First-principles data

α-cristobalite SiO2(101) with a single-silanol density of 4.9 nm⁻², reaction O-ZrI3* + H2O → O-ZrI2(OH)* + HI (co-reactant's ligand exchange; following O-H* + ZrI4 → O-ZrI3* + HI; the grafted Zr is bonded to one O and one OH of the surface), 1.63 nm² surface cell; HSE06-D3(BJ)//r2SCAN+rVV10 (remark: r2SCAN+rVV10 missed its lab check on barriers); ΔE‡ relative to the adsorbed reactants: 1.27 eV; energy of the activated complex with the isolated reactants taken as zero: 0.19 eV; E(TS) − E(adsorbed products): 0.46 eV; overall energy barrier including desorption (largest rise from any state to a subsequent one): 1.38 eV
α-aluminum oxide (space group R-3c, no. 167), Mo substituting for Al (Mo_Al), charge +1, spin 1, about C1 symmetry, nucleus: Al with 6 O at 1.83 to 1.99 Å, 3.54 Å from the atom with the most spin, mean of 2 alike; PBEsol on HSE06 geometries (remark: the isotropic part lacks core polarization); ²⁷Al isotropic hyperfine coupling constant: 8.33 MHz; b(²⁷Al) = (A∥ − A_iso)/2: 0.90 MHz
amorphous In-Ga-Zn-O (In:Ga:Zn = 2:1:3), O atom (bonded to 2 In, 1 Ga and 1 Zn; 3.02 Å from the defect) at interstitial H (charge -1; as a hydroxyl; nearest metals Zn at 2.5 Å, Zn at 2.5 Å, In at 2.7 Å, Ga at 2.7 Å and Zn at 3.2 Å); LAK on r2SCAN geometries (remark: such values missed their lab check; a learned potential made the glass; it may ionize in a larger cell; metals trap two of the electrons, and in HSE06 such forms are almost never as stable as charge +1); C_Q(¹⁷O): 2.82 MHz
adsorbate-free Y2O3(111) in the bixbyite structure, C atom (in C5HF6O2; bonded to 3 F and C; one of 2 alike) of reacted hexafluoroacetylacetone (enol) (split into C5HF6O2 (on Y) and H (on O)), adsorbate coverage of 0.52 per nm²; r2SCAN ΔSCF on r2SCAN+rVV10 geometries (remark: not checked against measurements; other products may be lower); initial-state part of the C 1s shift (relative to C bonded to 3 F and C in gaseous Hhfac, a mean over 2 such atoms): 0.28 eV
gallium(III) nitride, N–B complex (N_i–B_Ga), charge +1, Cs symmetry, atom: the defect's N, with 1 N, 1 B and 1 Ga as neighbours; DFT-r2SCAN; on-site force constant along the stiffest axis (all other atoms fixed): 61.4 eV/Å²; middle eigenvalue of the on-site force-constant matrix with all other atoms held fixed: 12.1 eV/Å²; lowest eigenvalue of the single-atom Hessian (all other atoms frozen): 6.71 eV/Å²
Ga-Zn-O in the amorphous phase (Ga:Zn at. ratio 1:2), O atom (neighbours Zn at 1.93 Å (which has 4 O), Zn at 1.97 Å (4 O), Zn at 2.02 Å (4 O), Ga at 2.07 Å (5 O)), pristine, quenched model 7, 1 eV broadening, energies calibrated against the measured ZnO peak; r2SCAN with half a core hole (remark: such values missed their lab check; a learned potential made the glass); oxygen K-edge XAS onset (0.25 Mb cross-section threshold): 532.32 eV; centre of gravity of the oxygen K-edge X-ray absorption spectrum over 528–548 eV: 538.92 eV; oxygen K-edge absorption peak energy (1st of 3 peaks): 534.2 eV; energy of the 2nd of 3 maxima in the oxygen K-edge X-ray absorption spectrum: 536.4 eV; photon energy at the 3rd of 3 O K-edge absorption maxima: 539.0 eV
amorphous In-Ga-Zn-O (In:Ga:Zn = 1:2:1), Zn atom (bonded to 5 O; 3.64 Å from the defect) at an O vacancy with one H 3.9 Å away (charge -1; as H on metal; the missing O was bonded to 1 In and 2 Ga; the metals nearest to the vacant site are In at 1.4 Å, Ga at 1.7 Å, Zn at 2.2 Å, Ga at 2.8 Å and Zn at 3.6 Å); HSE06 on r2SCAN geometries (remark: such values missed their lab check; a learned potential made the glass; metals trap two of the electrons, and in HSE06 such forms are almost never as stable as charge +1); ⁶⁷Zn quadrupole coupling C_Q (eQV_zz/h): -24.1 MHz
initially bare TiN(100), then modified (added F: 1.4 per nm²), recoil ejection of TiF from the surface, kick along the outward normal to the group TiF as a whole, which has 5 Ti-N bonds to the surface and whose Ti lies 1.83 Å below the highest atom, 0.71 nm² cell at 0 K, one trajectory after a recoil of 8.762 eV; r2SCAN molecular dynamics; perpendicular kinetic energy E⊥ of TiF at 149.82 fs: 0.34 eV
hydroxylated m-HfO2(001) at a bridging OH coverage of 7.6 nm⁻², C atom (in C6H18HfN3; bonded to 3 H and N; one of 6 alike) of the adsorbed product of the step O-H* + Hf(NMe2)4 → O-Hf(NMe2)3* + HNMe2, adsorbate coverage of 0.95 per nm²; HSE06 ΔSCF on r2SCAN+rVV10 geometries (remark: not checked against measurements; the product may have lower forms); carbon 1s core-electron binding-energy shift relative to C bonded to 3 H and N in gaseous Hf(NMe2)4, averaged over 8 such atoms: -0.46 eV
zinc-blende boron nitride, C–C complex (C_N–C_N), charge +1, spin 1/2, about C2v symmetry, nucleus: B with 2 N at 1.51 Å and 2 C at 1.59 Å, 1.59 Å from the atom with the most spin; DD-PBE0 on HSE06 geometries; isotropic component of the boron-11 hyperfine interaction: -7.33 MHz; ¹¹B anisotropic hyperfine constant b (A∥ = a + 2b): -1.94 MHz; ¹¹B nuclear quadrupole coupling eQV_zz/h: 0.87 MHz; integrated spin magnetization in the atom's Voronoi volume: -0.015 electrons
the reaction Si3H8* → SiH3SiHSiH3* + H* on Si-terminated TaSi2(10-12) precovered with 7.9 CH3 per nm², 1.53 nm² cell; r2SCAN+rVV10//rev-vdW-DF2 (remark: the same calculation in rev-vdW-DF2 missed its lab check on clean surfaces' barriers; the layer has a lower arrangement that the search missed; the saddle has no imaginary mode on a rigid slab; the surface itself rearranges; counts from the reactant's rearranged layer; the top may be too high, as its layer is in a higher form than the reactant's; any barrier to entering the layer is left out; the saddle is mainly another motion than the bond's breaking; further bonds break past the saddle); apparent activation barrier, referenced to the gas-phase reactant: 1.21 eV
4-layer GaS slab stacked AbbA BaaB AbbA BaaB from bottom to top, bottom-up stacking notation, uppercase anions; HSE06 on r2SCAN+rVV10 geometries (remark: not checked against measurements); electrostatic potential offset of layer 2 relative to layer 1 (averaged over each layer's atoms, layers labelled from the bottom): 7.5 mV; electrostatic potential offset of layer 3 relative to layer 2 (averaged over each layer's atoms, layers labelled from the bottom): 0.0 mV; electrostatic potential offset of layer 4 relative to layer 3 (averaged over each layer's atoms, layers labelled from the bottom): -7.5 mV